First-principles data

MoRu4Al3 (P4/mmm) by OFR2 -> density of states within about 0.2 eV of the Fermi energy 0.399 states/eV per atom
Ti4Pd2Si3Ge (Amm2) by HSEsol -> density of states within about 0.2 eV of the Fermi energy 0.327 states/eV per atom
Hf4Si2CP (P-3m1) by SOGGA -> density of states within about 0.2 eV of the Fermi energy 0.404 states/eV per atom
Fe<sub>3</sub>Co<sub>4</sub>Pd (Pm, #6) by DFT-LDA -> density of states within about 0.2 eV of the Fermi energy 0.952 states/eV per atom, spin polarization ratio near the Fermi energy -56.10 %, maximum atom-resolved spin moment 2.582 μB
PdAg<sub>2</sub>Se (Cmcm, #63), (001) in-plane biaxial strain of -2.25% by HSE -> density of states within about 0.2 eV of the Fermi energy 0.086 states/eV per atom
ordered Mg<sub>0.4</sub>Cd<sub>0.4</sub>Zn<sub>0.2</sub>Te (R3m, #160) by DFT-LDA -> density of states within about 0.2 eV of the Fermi energy 0.356 states/eV per atom
AgAu (Pmma, #51) by rSCAN -> density of states within about 0.2 eV of the Fermi energy 0.273 states/eV per atom, average v<sub>F</sub> 11.73 10⁵ m/s
PuPd (Pnma, #62) by GGA-PBEsol -> density of states within about 0.2 eV of the Fermi energy 3.953 states/eV per atom, spin polarization ratio near the Fermi energy 87.02 %, G<sub>Hill</sub> 17.42 GPa, Young's modulus E in the Hill approximation 49.03 GPa, maximum atom-resolved spin moment 4.940 μB, Poisson's ratio (Voigt–Reuss–Hill average) 0.407
Mo3MnSn2C2 (P3m1) by BEEF-vdW -> density of states within about 0.2 eV of the Fermi energy 0.756 states/eV per atom, spin polarization ratio near the Fermi energy -16.15 %, maximum atom-resolved spin moment 2.367 μB
SrNiPtSn<sub>2</sub> (P4/nmm, #129) by GGA-PBEsol -> density of states within about 0.2 eV of the Fermi energy 0.554 states/eV per atom
Ru<sub>5</sub>Pt<sub>4</sub> (I4/mmm, #139), +1% strain applied along the [110] axis by GGA-PBEsol -> density of states within about 0.2 eV of the Fermi energy 0.876 states/eV per atom, energy difference ΔE with respect to the unstrained lattice 1.634 meV atom⁻¹, tension-positive uniaxial stress 3.694 GPa
Co<sub>3</sub>GeO<sub>4</sub> (I-42m, #121) by DFT-LDA -> density of states within about 0.2 eV of the Fermi energy 0.753 states/eV per atom, spin polarization ratio near the Fermi energy -93.84 %, maximum atom-resolved spin moment 2.164 μB
Ca<sub>2</sub>CoPdZn (Imm2, #44) by GGA-PBEsol -> density of states within about 0.2 eV of the Fermi energy 0.678 states/eV per atom, spin polarization ratio near the Fermi energy -25.53 %, maximum atom-resolved spin moment 0.355 μB
TiSnS<sub>2</sub>Se<sub>2</sub> (Cm, #8), -0.8% strain applied along the [010] axis by r²SCAN -> density of states within about 0.2 eV of the Fermi energy 0.189 states/eV per atom
MoSi2 (P4/mmm) by PBEsol+SOC -> density of states within about 0.2 eV of the Fermi energy 0.636 states/eV per atom
AlSc<sub>2</sub>CSn (P4/mmm, #123) by HSE -> density of states within about 0.2 eV of the Fermi energy 0.375 states/eV per atom
TaS<sub>2</sub>, atomically thin sheet, in-plane uniaxial ε = +2.4%, ⊥ shortest lattice translation, other dimensions kept constant by WC -> density of states within about 0.2 eV of the Fermi energy 0.807 states/eV per atom
PtAl<sub>4</sub>Ga (P4/mmm, #123), with the lattice vectors of PtAl<sub>4</sub>Si by DFT-LDA -> density of states within about 0.2 eV of the Fermi energy 0.276 states/eV per atom
TiCo<sub>2</sub>IrSi<sub>5</sub> (P3m1, #156), (0001) in-plane biaxial strain of +0.5% by DFT-LDA -> density of states within about 0.2 eV of the Fermi energy 0.546 states/eV per atom
Mn<sub>2</sub>Ir<sub>2</sub>Co<sub>2</sub>GaSi (P-4m2, #115), (001) in-plane biaxial strain of -0.75% by HISS -> density of states within about 0.2 eV of the Fermi energy 0.324 states/eV per atom, spin polarization ratio near the Fermi energy -17.22 %, maximum atom-resolved spin moment 4.036 μB, energy difference ΔE with respect to the unstrained lattice 1.026 meV atom⁻¹, direction-averaged in-plane stress σ<sub>ip</sub> (positive for tension) -1.744 GPa
hexagonal Pd<sub>2</sub>Si, (11-20) in-plane biaxial strain of -2% by HSE -> density of states within about 0.2 eV of the Fermi energy 0.160 states/eV per atom, energy difference ΔE with respect to the unstrained lattice 5.970 meV atom⁻¹, direction-averaged in-plane stress σ<sub>ip</sub> (positive for tension) -3.373 GPa
HfSnS2Te2 (P-3m1), -1% biaxial strain in the (0001) plane by HSE06+D3(BJ) -> density of states within about 0.2 eV of the Fermi energy 0.142 states/eV per atom
NiAu3 (I4/mmm) by revTPSS (remark: doubtful: the average over energy may be far from the value at the Fermi level itself, and can even change the other way) -> density of states within about 0.2 eV of the Fermi energy 0.611 states/eV per atom
Ti<sub>4</sub>GeC<sub>2</sub>P (P-6m2, #187), -0.5% strain applied along the [11-20] axis by MS-B86bl -> density of states within about 0.2 eV of the Fermi energy 0.373 states/eV per atom
La<sub>2</sub>Ta<sub>2</sub>C<sub>3</sub> (C2/m, #12) by r²SCAN -> density of states within about 0.2 eV of the Fermi energy 0.586 states/eV per atom
Sc<sub>4</sub>SbTe<sub>3</sub>S (Cm, #8) by GAM -> density of states within about 0.2 eV of the Fermi energy 0.321 states/eV per atom
Pd<sub>5</sub>AgSe (P4/mmm, #123) by SG4 -> density of states within about 0.2 eV of the Fermi energy 0.462 states/eV per atom
ZrPt<sub>6</sub>Ag (P4/mmm, #123) by SCAN -> density of states within about 0.2 eV of the Fermi energy 0.825 states/eV per atom
CaPtGe<sub>2</sub> (R-3m, #166), with the lattice vectors of BaPtGe<sub>2</sub> by HSE -> density of states within about 0.2 eV of the Fermi energy 0.255 states/eV per atom, average v<sub>F</sub> 8.879 10⁵ m/s
Rh5Pt (P-62m), on the lattice of Pd5Pt by rVV10 -> density of states within about 0.2 eV of the Fermi energy 1.964 states/eV per atom
TaPtSi (Cmcm, #63) by MS-B86bl -> density of states within about 0.2 eV of the Fermi energy 0.544 states/eV per atom, relative energy vs. the Pnma polymorph 168.7 meV atom⁻¹
GdAu<sub>2</sub>Mg (Fm-3m, #225) by LDA+U -> density of states within about 0.2 eV of the Fermi energy 0.602 states/eV per atom, average v<sub>F</sub> 6.638 10⁵ m/s, spin polarization ratio near the Fermi energy 2.90 %, maximum atom-resolved spin moment 6.938 μB